Calculated properties

compound & functional & remark & dielectric constant κ (static) \\
\hline
non-crystalline Sb$_{30}$Ge$_{12}$Te$_{58}$ & DFT-r2SCAN & a learned potential made the glass & 41.8 \\